Computed values

With PBE, we obtain for intermetallic FePtNi₂ (P4mm, No. 99) a magnetization M of 1.1 μB per atom.